Formula; Space group; Theory; Result
PdBi; R-3m; DFT (PBE); net magnetization 0.00 Bohr magnetons per atom
orthorhombic NaV2O3; No. 36; r2SCAN+U; enthalpy of formation -2.23 eV/atom
monoclinic PbCl2·2H2O; No. 8; DFT (r2SCAN); volume 16.8 Å3/atom
monoclinic NaTlF2; No. 15; r2SCAN+rVV10; enthalpy of formation -2.33 eV/atom
tetragonal AlAsO4; No. 109; hybrid DFT (HSE06); calculated bandgap energy 2.90 eV
orthorhombic KBaSb; No. 62; an optimally tuned hybrid with spin-orbit coupling; calculated bandgap energy 1.66 eV
hexagonal CaAs; No. 189; DFT (PBE); enthalpy of formation -1.09 eV/atom
monoclinic C3H3PN2; No. 8; r2SCAN+D4; net magnetization 0.00 Bohr magnetons per atom
cubic RbBePO4; No. 216; DFT (r2SCAN); net magnetization 0.00 Bohr magnetons per atom
tetragonal La2O2I; No. 129; r2SCAN+rVV10; enthalpy of formation -3.09 eV/atom
tetragonal BaLaTa2N5; No. 123; DFT (r2SCAN); "D_calc 8.85 g cm⁻³; E_hull (compound itself excluded from the hull) -42 meV per atom; E_coh 6.56 eV/atom; total DOS at the Fermi energy 0.08 per eV per atom"
orthorhombic Li7Fe2O2Cl9; No. 71; r2SCAN+U+rVV10; "maximum magnetic moment on an individual atom 3.84 Bohr magnetons; net magnetization 0.00 T; energy change from FM to the most stable non-FM ordering -145 meV per magnetic atom"
tetragonal Sr5In3; No. 140; DFT (r2SCAN); enthalpy of formation -0.45 eV/atom
quartz-type BAsO4; P3121; DFT (PBE); calculated bandgap energy 4.05 eV
Mn2Co3Sb; P-3m1; DFT (r2SCAN); enthalpy of formation -0.17 eV/atom
Hf2BSe; P63/mmc; DFT (r2SCAN); enthalpy of formation -1.19 eV/atom